Simulation summary

Ag2HgSiTe2Se2 (C2), interstitial Al; a hydrogen-like model (on r2SCAN+rVV10's band mass) (remark: a hydrogen-like estimate); donor transition level below the conduction band minimum 0.01 eV
Ca2Pt7GaP3 (I-4m2, tetragonal), (116) surface; RPBE (remark: on (116), next to Ca, P and Pt); E_ads(dissociated O2, adjacent fragments, RPBE) -4.57 eV
ordered HgTe0.2Se0.8 (P3m1, trigonal); r2SCAN+rVV10; equilibrium crystal shape (ECS) flatness 1; percentage of total facet area from the dominant form in the equilibrium morphology 35 %; ⟨γ⟩_Wulff 0.30 J m-2
ordered Mg0.5Hg0.5Se (P-4m2, tetragonal); r2SCAN+rVV10; volumetric mass density 5.79 g/cm3; energy above the lowest-energy combination of other phases 37 meV per atom; cohesive energy 2.82 eV per atom